Simulation summary

| Formula | Symmetry | Case | Functional | Remark | Theoretical energy gap [eV] | experimental value |
|---|---|---|---|---|---|---|
| trigonal SbGaN2 | No. 164 | - | LDA (VWN) | - | 0.00 | - |
| tetragonal Nb2Mn | No. 139 | - | HSE06 | - | 0.00 | - |
| triclinic BaGe7P10 | No. 1 | cell parameters taken from BaSi7P10 | r²SCAN-L | - | 0.67 | - |
| HfTaZr2Ge2 | P4mm | - | MS-B86bl | - | 0.00 | - |
| tetragonal DyPtSb | No. 119 | -1% axial strain in the [001] direction | rMS-RPBEl | - | 0.00 | - |
| cubic silicon(IV) sulfide (SiS2) | No. 227 | - | LDA | - | 0.00 | - |
| tetragonal HgPbSe2 | No. 115 | - | AK13 | - | 0.97 | - |
| NaLiPb2S3 | Cm | - | HSE12s+SOC | - | 1.52 | - |
| monoclinic KH2PO3S | No. 8 | - | HSE06@PBE | - | 6.00 | - |
| monoclinic Bi4P3Se | No. 6 | - | LDA | - | 0.00 | - |
| tetragonal Sr2CrTaO6 | No. 124 | - | LAK | not the ground state | 1.79 | - |
| WC-type niobium(III) nitride | - | +1.5% [1-100]/[0001] shear strain | HSE12 | - | 0.00 | unstrained NbN (δ, cubic, Fm-3m): band gap 0 eV (a metal, no gap) |